Computed values

r2SCAN on r2SCAN+rVV10 geometries gives a B atom (bonded to 3 Cl, and to O of the surface) of intact adsorbed BCl3 on bare (0001) surface of α-Al2O3 (at a coverage of 0.73/nm²) (remark: at best metastable, as a reacted form is lower; a bond of the surface opens) a Bader charge of B (ground state) of 2.12 e, a Bader charge of B (with the core hole, counting its charge) of 1.07 e and an adsorbate's gain of Bader electrons with the core hole (which overstates the charge transfer) of 0.50.
r2SCAN predicts that O on N's site next to a vacancy of B in BN (F-43m) (charge -2) has a Bader charge of B (mean over 3 atoms 1.9 Å from the defect's centre) of 2.24 e, a Bader charge of N (mean over 3 atoms 2.1 Å from the defect's centre) of -2.20 e, a Bader charge of B (mean over 4 atoms 2.7 Å from the defect's centre) of 2.20 e, a Bader charge of N (mean over 3 atoms 3.2 Å from the defect's centre) of -2.20 e and a Bader charge of B (mean over 3 atoms 3.2 Å from the defect's centre) of 2.20 e.
r2SCAN on r2SCAN+rVV10 geometries gives a B atom (bonded to 3 C, and to N of the surface) of intact adsorbed BMe3 on β-Si3N4(0001) termination carrying 6.0 NH2 + 6.0 NH per nm² (at a coverage of 0.67/nm²) a Bader charge of B (ground state) of 2.00 e, a Bader charge of B (with the core hole, counting its charge) of 0.34 e and an adsorbate's gain of Bader electrons with the core hole (which overstates the charge transfer) of 0.44.
r2SCAN on r2SCAN+rVV10 geometries gives a B atom (in B2H5; bonded to 3 H and B, and to 2 Rh of the surface; one of 2 alike) of reacted B2H6 (split into B2H5 (on Rh) and H (on Rh)) on adsorbate-free Rh(111) (at a coverage of 1.01/nm²) (remark: other products may be lower) a Bader charge of B (ground state) of 1.23 e, a Bader charge of B (with the core hole, counting its charge) of -0.34 e and an adsorbate's gain of Bader electrons with the core hole (which overstates the charge transfer) of 1.05.
r2SCAN on r2SCAN+rVV10 geometries predicts that a B atom (in B2H6; bonded to 4 H) of reacted B2H6 (rearranged) on clean Ge(100)-p(2×2) with buckled dimers (at a coverage of 0.78/nm²) (remark: other products may be lower) has a Bader charge of B (ground state) of 1.74 e, a Bader charge of B (with the core hole, counting its charge) of -0.04 e and an adsorbate's gain of Bader electrons with the core hole (which overstates the charge transfer) of 0.39.
r2SCAN gives interstitially incorporated B in amorphous Ru50Ta50 (largest interstitial voids as initial sites, relaxed, arithmetic mean over sites) (remark: a learned potential made the glass) a Bader charge of B (at the easiest hop's saddle) of -0.77 e, a Bader volume of B (at the easiest hop's saddle) of 9.7 Å³, a magnetic moment of B (at the easiest hop's saddle) of 0.0 μB and a distance from B to its nearest atom (at the easiest hop's saddle) of 2.05 Å.
r2SCAN gives B trapped at a vacancy of Si in TiSi (Pnma) (B next to 2 Si and 7 Ti) a Bader charge of B of -1.55 e and a Bader volume of B of 14.7 Å³.
r2SCAN on r2SCAN+rVV10 geometries predicts that a B atom (bonded to 3 Cl, and to O of the surface) of intact adsorbed BCl3 on clean amorphous InGaZnO4 (at a coverage of 0.86/nm²) (remark: one small patch, and a learned potential made the glass; partly dissociated, with a bond stretched by over 18%; at best metastable, as a reacted form is lower) has a Bader charge of B (ground state) of 2.12 e, a Bader charge of B (with the core hole, counting its charge) of 1.04 e and an adsorbate's gain of Bader electrons with the core hole (which overstates the charge transfer) of 0.48.
r2SCAN predicts that interstitial boron (B(i)) diffusion in Ir (Fm-3m) (B in 4-fold Ir coordination at the rate-determining saddle point for three-dimensional diffusion) has a Bader charge of B of 1.05 e and a Bader volume of B of 3.9 Å³.
r2SCAN predicts that interstitial B in RhAl (Pm-3m) (most stable site, B next to 2 Rh and 4 Al) has a Bader charge of B of -0.76 e and a Bader volume of B of 10.1 Å³.
r2SCAN on r2SCAN+rVV10 geometries predicts that a B atom (in BCl2; bonded to 2 Cl, and to N of the surface) of reacted BCl3 (split into BCl2 (on Al and N) and Cl (on Al)) on bare (10-10) face of AlN (at a coverage of 1.08/nm²) (remark: other products may be lower) has a Bader charge of B (ground state) of 2.11 e.
r2SCAN on r2SCAN+rVV10 geometries gives a B atom (in BClHO; bonded to O and Cl, and to O of the surface) of the adsorbed product of the step O-BCl2* + H2O → O-BCl(OH)* + HCl (earlier: BCl3 binds at O-H and loses Cl as HCl) on α-cristobalite SiO2 (101) with silanol number αOH = 4.9 nm⁻² (single silanols) (at a coverage of 0.61/nm²) (remark: the product may have lower forms) a Bader charge of B (ground state) of 2.29 e, a Bader charge of B (with the core hole, counting its charge) of 1.71 e and an adsorbate's gain of Bader electrons with the core hole (which overstates the charge transfer) of 0.45.
r2SCAN on r2SCAN+rVV10 geometries predicts that a B atom (bonded to 3 Cl, and to O of the surface) of intact adsorbed BCl3 on bare (100) face of MgO (at a coverage of 0.71/nm²) (remark: a bond of the surface opens) has a Bader charge of B (ground state) of 2.12 e, a Bader charge of B (with the core hole, counting its charge) of 0.99 e and an adsorbate's gain of Bader electrons with the core hole (which overstates the charge transfer) of 0.49.
r2SCAN predicts that interstitial boron (B(i)) diffusion in NiSi (Pnma) (at the highest-energy transition state for diffusion along [100], B coordinated by 3 Si and 3 Ni) has a Bader charge of B of -1.24 e and a Bader volume of B of 10.1 Å³.
r2SCAN on r2SCAN+rVV10 geometries gives a B atom (in B2H6; bonded to 4 H) of reacted B2H6 (rearranged) on hydroxyl-covered monoclinic HfO2(-111) with OH densities of 2.3 nm⁻² (terminal) and 2.3 nm⁻² (bridging) (at a coverage of 0.76/nm²) (remark: other products may be lower) a Bader charge of B (ground state) of 1.77 e, a Bader charge of B (with the core hole, counting its charge) of 0.03 e and an adsorbate's gain of Bader electrons with the core hole (which overstates the charge transfer) of 0.20.
r2SCAN gives a boron substitutional on carbon next to a vacant silicon site (BC–VSi) in 4H-SiC (P63mc) (4H polytype, charge -3, on the Si site with 4 C at 1.88 to 1.89 Å and the C site with 4 Si at 1.88 to 1.90 Å, atom: B with 3 Si at 1.93 to 1.95 Å, part of the defect) a Bader charge of B (ground state) of -1.76 e.